Computed values

Crystal, Symmetry, System, Method, Remark, Result
AlGaN2, "R3m, No. 160", -, r2SCAN, -, shear modulus 121 GPa; Young's modulus 304 GPa
ReAlSi, I4mm, -, r2SCAN, -, magnetic moment 0.00 μB per atom
half-Heusler BiCoHf, -, "gap: HSE06, wavelength: 365, period: 100, width: 30, height: 150", an index that was given by hand, with an index that was given by hand, wire-grid extinction ratio at 365 nm 60.7 dB; wire-grid transmittance at 365 nm 58 %; film's refractive index n at 365 nm 3.97; film's extinction coefficient k at 365 nm 2.39
MoBa2O5, "I4cm, No. 108", -, r2SCAN, -, "largest coupling of a longitudinal thickness vibration 29.8 %; largest longitudinal piezoelectric strain coefficient 28.6 pC/N; largest longitudinal piezoelectric stress coefficient 2.87 C/m²; largest transverse coefficient e31,f of a clamped film 0.82 C/m²; largest longitudinal piezoelectric voltage coefficient 138.6 mV m/N; largest harvesting figure e31,f²/ε 3.1 GPa"
BiSbSe4, "C2/m, No. 12", -, r2SCAN+rVV10, -, bulk modulus 29 GPa
α-Zr2N2S(01-11) slab, -, -, r2SCAN, -, surface energy 1.07 J/m²
BaS8, C2, element: Ba, r2SCAN, -, lowest frequency by r2SCAN among the optical phonons at the zone's centre and the waves that double the cell 14 cm⁻¹
Mn3VDy4B16, "Pm, No. 6", -, r2SCAN, -, density 7.42 g/cm³; energy above competing phases -6 meV/atom; states at Fermi level 0.19 per eV per atom
Ni2LiAs, "Fm-3m, No. 225", -, r2SCAN, -, bulk modulus 145 GPa
Cu6BaO4, "P21/c, No. 14", -, r2SCAN+U, -, bulk modulus 73 GPa
TiSc14S18, "C2/m, No. 12", -, r2SCAN, -, density 3.34 g/cm³; energy above competing phases 7 meV/atom; cohesive energy 5.63 eV/atom; states at Fermi level 0.41 per eV per atom
MgS2, Pa-3, -, r2SCAN, -, bulk modulus 66 GPa
BiVO4 (bismuth orthovanadate), "Pnc2, No. 30", -, r2SCAN, -, electronic permittivity by r2SCAN 6.17
NbTiSrTl5Se8, "Pc, No. 7", -, r2SCAN+rVV10, -, volume 30.5 Å³ per atom
HfZr2Se6, P-31m, -, r2SCAN+rVV10, -, volume 25.5 Å³ per atom
Cs2Hf(O2)F4, C2, -, r2SCAN+rVV10, -, bulk modulus 27 GPa